DFT results

CaCu₂In in Pmma, #51, neutral Oᵢ, 32-atom host supercell
functional: hybrid DFT (HSE06)
D(E) averaged from about 0.4 eV below to about 0.4 eV above EF: 0.300 states/eV per atom

Hf₂ZrNbS₈ in Pm, #6, neutral Sᵢ, 24-atom host supercell
functional: TASK
D(E) averaged from about 0.4 eV below to about 0.4 eV above EF: 0.098 states/eV per atom

Cu4In3AlO8 in C2/m, neutral Cu vacancy (2-fold site), 32-atom cell
functional: DFT (PBEsol)
total magnetization of the cell: 1 μB
highest spin magnetic moment among all atomic sites: 0.129 μB

ZrS (zirconium monosulfide) in P4/nmm, #129, (100) face, d_slab = 8.9 Å
functional: MS1
work function Φ: 3.05 eV

Ga₂Al₅N₇ in C2/m, #12, (100) face, d_slab = 9.1 Å
functional: HSE12s
remark: doubtful: the cells may differ in a second way, such as a distortion that only some of them made, so their differences needn't come from the stated change
electron affinity (EA): 2.36 eV

YPt2Sn, (10-10) film, about 12 Å thick
functional: optPBE-vdW
work function Φ: 4.00 eV

RbScO₂, (110)-oriented slab, roughly 10 angstroms thick, using the ordered phase's crystallographic axes, outermost rubidium atoms replaced by sodium
functional: hybrid DFT (HSE06)
calculated electronic band gap: 4.12 eV

ScCu₃Ga₂ in P6₃/mmc, #194, neutral Hᵢ, 36-atom supercell, elemental reference states
functional: DFT (r2SCAN)
ΔEf: -0.26 eV

Ba₂SrBi₂ in P-3m1, #164
functional: DFT (LDA)
formation energy from the elements: -0.94 eV atom⁻¹

TiO in P-62m, Ge substituting for Ti (6-fold site), 1 in 18
functional: DFT (r2SCAN)
D(E) averaged from about 0.4 eV below to about 0.4 eV above EF: 0.176 states/eV per atom

ordered ZnS₀.₂Se₀.₄Te₀.₄ in I-4m2, #119, (100) face, d_slab = 8.2 Å
functional: DFT (PBEsol)
surface formation energy: 0.36 J/m²

SrGeF₆ (strontium hexafluorogermanate) in R-3, #148, neutral Fᵢ, 32-atom host supercell
functional: DFT (PBEsol)
maximum host-atom displacement Δr_max: 1.669 Å